Calculated properties

Q: What does r2SCAN give for La6YIn (space group P4/mmm)?
A: The ΔHf is -0.17 eV/atom.

Q: What does r2SCAN give for AcF8Sb (space group No. 11)?
A: The ΔHf is -3.29 eV/atom.

Task: estimate the r2SCAN result for Ba2PtZn (space group Amm2).
Answer: ΔHf -0.57 eV/atom

Q: What does r2SCAN give for NpOS (space group No. 129)?
A: The ΔHf is -2.85 eV/atom.

Q: What does r2SCAN give for Ga4La3Pt2 (space group No. 12)?
A: The ΔHf is -1.01 eV/atom.

Task: estimate the r2SCAN result for CdGeO5Pb (space group No. 15).
Answer: ΔHf -1.37 eV/atom

Task: estimate the r2SCAN+U result for CdK2O12Pu3 (space group No. 2).
Answer: ΔHf -2.25 eV/atom

Q: What does r2SCAN+U+rVV10 give for CsZnMnCl5 (space group C2/c)?
A: The ΔHf is -1.70 eV/atom.